Ba4CuAgAu2O8 (I4/mmm), at 2.5 GPa; DFT (r2SCAN) (remark: doubtful: the average over energy may be far from the value at the Fermi level itself, and can even change the other way); N(E) within ~0.4 eV of EF 0.575 states/eV per atom
Sc5Al3C (P63/mcm); DFT-PBEsol; N(E) within ~0.4 eV of EF 0.853 states/eV per atom